When Mn on Ga's site in GaNbO4 in C2/m is calculated with r²SCAN, against HSE06's band edges, the defect's donor level, below the conduction-band bottom is 2.22 eV and the defect's acceptor level, above the valence-band top is 3.74 eV.